Simulation summary

We ran rVV10 on Ag2Ga2STe3 (P3m1, #156) and found that its heat of formation is -0.06 eV atom⁻¹.
We ran SevenNet-0 (machine-learned potential) on GaAlBAs3 (P3m1, #156) (-1.5% biaxial strain in the (0001) plane) and found that its strain energy per atom is 3.712 meV/atom and its ⟨σ∥⟩ (tension positive) is -1.998 GPa.